r²SCAN molecular dynamics gives the recoil ejection of O from the surface of bare (10-10) surface of wurtzite ZnO (single recoil event of 8.016 eV, O knocked outward at 0° to the surface normal, starting 0.99 Å below the highest atom, 4 O-Zn bonds to the substrate, 1.34 nm² supercell at 0 K) an atomic-sphere-projected spin magnetic moment of the oxygen at 57.2 fs into the trajectory of 1.36 μ_B and an atomic-sphere-projected spin magnetic moment of the oxygen at 74.89 fs into the trajectory of 1.47 μ_B.
HSE06 on r²SCAN geometries gives an O atom (bonded to 3 In and 1 Zn at 2.09 to 2.21 Å) in amorphous indium-zinc oxide (1:3 In:Zn) (melt-quench model no. 7, without defects) (remark: such values missed their lab check; a learned potential made the glass) a ¹⁷O C_Q of 2.98 MHz.
r²SCAN+rVV10 predicts that a 6-atom Mg cluster on Pt(111) (lowest flat-lying form) (remark: the program warned about an electronic state) has a closest Mg···Mg contact within the cluster of 3.16 Å, a distance to the nearest surface Pt atom of 2.52 Å, a Σq_Bader over the cluster atoms of 7.39 e, a ms of the cluster (Hirshfeld, net) of 0.0 μ_B and a binding energy of the cluster to the surface, relative to the free cluster in the same frozen geometry (positive if bound) of 17.78 eV.
r²SCAN+rVV10 gives the band of the Si-O stretch of O bonded to Mo and Si (mixed with the symmetric Mo-O stretch of O bonded to Mo and Si; the higher in wavenumber of 2 such; one mode per cell) at the reacting site before the step O-H* + (O)2MoCl3* → (O)3MoCl2* + HCl (earlier: MoCl5 binds at O-H and loses Cl as HCl, then the grafted group loses Cl as HCl to another O-H) on amorphous SiO2 slab bearing 4.1 OH per square nanometer of surface (computational cell 1.5 nm² in area) (remark: such values missed their lab check in r2SCAN+rVV10; one small patch, and a learned potential made the glass; noisy force constants) a harmonic frequency of 964 1/cm and a harmonic freq. (deuterated, H → D) of 964 1/cm.